Crystal; Space group; System; Method; ⁹¹Zr quadrupole coupling constant CQ [MHz]; Local spin population from Voronoi analysis [electrons]
monoclinic zirconium(IV) oxide; P21/c, monoclinic; Si incorporated on the Zr sublattice adjacent to Si incorporated on the Zr sublattice, charge +1, spin 1/2, about C1 symmetry, nucleus: Zr with 7 O at 2.04 to 2.37 Å, 2.16 Å from the atom with the most spin; DD-PBE0 on HSE06 geometries; 30.3; -0.005